Computed values

| formula | case | theory | remark | shortest distance from the molecule's F to an inhibitor's H [Å] | height of the precursor's W above the undisturbed layer's top heavy atom [Å] | net Bader charge of the adsorbed molecule [e] |
|---|---|---|---|---|---|---|
| amorphous Al2O3 with 7.2 OH/nm² | WF6 adsorbed on a full inhibitor layer of aniline (bound by aniline + OH* → C6H6N* + H2O; 4.5 per nm²), 1.11 nm² surface unit cell | r2SCAN+rVV10 | one patch of a glass that a learned potential made; the slab has a lower form | 2.46 | 2.2 | -0.15 |